Calculated properties

bixbyite In2O3, Li_i, Δμi = 0 for all elements, relative to the elemental phases by rev-vdW-DF2 with HSE06 band edges (remark: a lower state may be missing; not checked against measurements) => defect formation energy at mid-gap -2.38 eV, most stable charge state with the Fermi level at midgap 1 e
paratellurite (TeO2), Cl_i, Δμi = 0 for all elements, relative to the elemental phases by rev-vdW-DF2 with HSE06 band edges (remark: a lower state may be missing; not checked against measurements) => defect formation energy at mid-gap 1.68 eV, most stable charge state with the Fermi level at midgap -1 e
InP, Ga_In, Δμi = 0 for all elements, relative to the elemental phases by rev-vdW-DF2 with HSE06 band edges (remark: not checked against measurements) => defect formation energy at mid-gap -0.38 eV, most stable charge state with the Fermi level at midgap 0.00 e
β-Si3N4, Na_Si, Δμi = 0 for all elements, relative to the elemental phases by r2SCAN with HSE06 band edges (remark: not converged with the cell's size; an unsure finite-size correction; not checked against measurements) => defect formation energy at mid-gap 6.20 eV, most stable charge state with the Fermi level at midgap -3 e